Calculated properties

DFT-HSE06 run on GeO2/Ge(001), Ge atom (bonded to 3 O at 1.86 to 1.92 Å; 0.0 Å from the defect's centre; 3.4 Å into the amorphous GeO2 from the interface) at a Ge dangling bond (backed by three O) (charge -1; 3.4 Å into the amorphous GeO2 from the interface) in a stack (remark: one small model of the interface) finished: intrinsic-atomic-orbital (IAO) charge of Ge (ground state) = 0.80 e
DFT-HSE06 run on pseudomorphic Si0.5Ge0.5/Si(001), Ge atom (bonded to 2 Si at 2.41 Å and 1 Ge at 2.58 Å; 2.1 Å from the defect's centre; 0.6 Å into the Si0.5Ge0.5 from the interface) at a Ge vacancy (charge 0; 2.1 Å into the Si0.5Ge0.5 from the interface) in a stack (remark: one small model of the interface) finished: intrinsic-atomic-orbital (IAO) charge of Ge (ground state) = -0.07 e
DFT-HSE06 run on SiO2 on Si0.75Ge0.25(001) strained to Si, Ge atom (bonded to 1 H at 1.68 Å, 2 Si at 2.35 to 2.36 Å and 1 Ge at 2.41 Å; bonded to the added H; 7.4 Å into the Si0.75Ge0.25 from the interface) at interstitial H (charge +1; 8.1 Å into the Si0.75Ge0.25 from the interface) in a stack (remark: one small model of the interface; the alloy is an ordered stand-in) finished: intrinsic-atomic-orbital (IAO) charge of Ge (ground state) = 0.16 e